Simulation summary

Q: What does r²SCAN give for manganese thiogallate (No. 15)?
A: The mean onsite force constant of the manganese atoms is 68 N/m, the mean onsite force constant of the gallium atoms is 183 N/m and the mean onsite force constant of the sulfur atoms is 141 N/m.

Task: estimate the r²SCAN result for Rb3PO4 (Pnma).
Answer: mean onsite force constant of the rubidium atoms 45 N/m, mean onsite force constant of the phosphorus atoms 968 N/m and mean onsite force constant of the oxygen atoms 285 N/m

Task: estimate the r²SCAN result for SrGa2SnO6 (No. 148).
Answer: mean onsite force constant of the strontium atoms 109 N/m, mean onsite force constant of the gallium atoms 279 N/m, mean onsite force constant of the tin atoms 455 N/m and mean onsite force constant of the oxygen atoms 210 N/m

Q: What does r²SCAN give for TmPdSn (No. 189)?
A: The mean onsite force constant of the thulium atoms is 91 N/m, the mean onsite force constant of the palladium atoms is 97 N/m and the mean onsite force constant of the tin atoms is 125 N/m.